At the r2SCAN+U level, FeO2 in Ima2 shows a bulk modulus B of 13 GPa.
Experiment gives Sb2Te3 (R-3m) a bulk modulus of 44.8 GPa (single crystal). According to DFT-PBEsol, Sb2Te3 in R-3m has a bulk modulus B of 37 GPa.
According to r2SCAN+U, Ca3MnAsF5 in P63mc has a bulk modulus B of 70 GPa.
According to DFT-PBEsol, Ni3Pd5Cu4 in P4/mmm has a bulk modulus B of 194 GPa.
As measured, CuAlSe2 (I-42d) has a bulk modulus of 84 GPa (chalcopyrite). At the DFT-r2SCAN level, chalcopyrite CuAlSe2 shows a bulk modulus B of 72 GPa.
At the DFT-r2SCAN level, LiPdH3 in Pm-3m shows a bulk modulus B of 93 GPa.
At the DFT-r2SCAN level, PdGeO4 in P21/c shows a bulk modulus B of 223 GPa.
At the DFT-r2SCAN level, VSi19CN29H10 in P1 shows a bulk modulus B of 109 GPa.
At the r2SCAN+rVV10 level, La5Th8PuAm in P3m1 shows a bulk modulus B of 37 GPa.
According to DFT-r2SCAN, FeIr2 in P-3m1 has a bulk modulus B of 284 GPa.
According to DFT-r2SCAN, BiRhO3 in R3c has a bulk modulus B of 146 GPa.
At the r2SCAN+U level, CsVF3 in P63mc shows a bulk modulus B of 50 GPa.